DFT results

crystal; symmetry; case; functional; mean density of states in a window of roughly ±0.4 eV centred on EF [states/eV per atom]
Mo7Ni; Im-3m; -; HSE06; 0.560
Sn3Si8C3; Cm, No. 8; neutral vacancy on the Si sublattice (V_Si) (site 3 of 8), 42-atom supercell; AM05; 0.253
TiTaMo2 intermetallic; P4/mmm, No. 123; vanadium-on-Ta substitution, 1/8 substitution; MS-PBEl; 1.185
Co3NiAs3S5; R3, No. 146; Cr-on-Co substitution (Cr_Co), 1/6 substitution; r²SCAN; 0.416
ScRuGa5 intermetallic; P4/mmm, No. 123; neutral O at an interstitial site (O_i), 28-atom supercell; HISS; 0.268
Y2Pt5Cu5 intermetallic; Pmmm, No. 47; neutral Y on the Pt site (Y_Pt) (next to 4 Cu, 5 Pt and 3 Y), 24-atom supercell; r²SCAN; 0.398
Ni2Ge; P63/mmc; Ta substituting for Ge, 8.33% Ta; r²SCAN+SOC; 0.538
AgCu5P (silver copper phosphide); P4/mmm, No. 123; neutral vacancy on the Cu sublattice (V_Cu) (12-fold site), 28-atom supercell; HSE06; 0.266
Zr2TaRh intermetallic; P4/mmm, No. 123; -; BEEF-vdW; 0.913
HfPtPd2 intermetallic; P4/mmm, No. 123; -; AM05; 0.341
VSiGe; P3_212, No. 153; -; OFR2; 0.481
Pt5Cu4 intermetallic; P1, No. 1; neutral vacancy on the Cu sublattice (V_Cu) (site 2 of 4), 36-atom supercell; r²SCAN; 0.791
Bi3S4 (bismuth sulfide); R-3m, No. 166; I-on-S substitution (I_S) (3-fold site), 1/16 substitution; LDA; 0.373
TiRhZn intermetallic; P-3m1, No. 164; Hf-on-Ti substitution (Hf_Ti), 1/12 substitution; PBEsol; 0.570
Ba3Sn2BiO9; P-3m1; -; HSE06; 0.076
TiNb2Al9; Fmmm; -; HSE06; 0.233